Zn2SnTe4 in Fmm2 | DFT-r2SCAN | volume 32.4 Å³/atom
Cr5CsSe8 in C2/m, #12, neutral Se monovacancy (V_Se) (site 4 of 4), calculated in a cell of 28 atoms | DFT-r2SCAN | net spin moment of the cell 32 μB | largest spin moment on one atom 3.618 μB
Ag3Al4Ba2Ga in C222, #21 | DFT-HSE06 | density of states within about 0.4 eV of the Fermi level 0.480 states/eV per atom
AgAl12Cu3 in Fmmm, #69, Pd replacing Cu (Pd_Cu) (next to 4 Ag and 8 Al), 1 in every 6 substituted | DFT-r2SCAN | substitution energy -1.34 eV